DFT results

compound  symmetry  theory  G_Hill [GPa]  modulus of elasticity (Hill average) [GPa]  Hill-averaged Poisson ratio  polycrystalline P-wave velocity [km/s]  polycrystalline shear wave velocity [km/s]  elastic-constant Debye temperature TD [K]
Al2TaNbO8  P2  MACE-MPA-0 (machine-learned potential)  85.86  224.3  0.306  7.123  3.765  573.8